Calculated properties

According to r²SCAN+rVV10, the reaction O-H* + GaMe3 → O-GaMe2* + CH4 (first ligand exchange) on α-cristobalite SiO2(101) with 4.9 Q3 silanols (single Si-OH) per nm² (cell cross-section 1.63 nm² parallel to the surface) has a length of the new Ga-O bond in the product of 1.83 Å.
At the r²SCAN+rVV10 level, the reaction O-GaMe2* + H2O → O-GaMe(OH)* + CH4 (co-reactant's ligand exchange; following O-H* + GaMe3 → O-GaMe2* + CH4; the grafted Ga is bonded to one O and one OH of the surface) on hydroxylated bixbyite In2O3(111), with 3.4 bridging OH per nm² (1.78 nm² cell) shows a length of the new Ga-O bond in the product of 1.81 Å and a length of the new H-O bond in the product of 0.96 Å.
At the r²SCAN+rVV10 level, the reaction O-H* + Ga(NMe2)3 → O-Ga(NMe2)2* + HNMe2 (first ligand exchange) on hydroxylated wurtzite ZnO(0001) surface with a bridging OH density of 5.6 nm⁻² (cell cross-section 1.08 nm² parallel to the surface) (remark: the polar slab has an unscreened field) shows a length of the new Ga-O bond in the product of 1.78 Å.